Compound & System & Functional & Remark & ¹⁷O QCC (C_Q) [MHz] \\
\hline
amorphous InGaZnO4 & O atom (bonded to 2 In, 1 Ga and 1 Zn at 1.86 to 2.35 Å), defect-free, quenched sample 7 & r²SCAN with semicore states & such values missed their lab check; a learned potential made the glass & 3.41 \\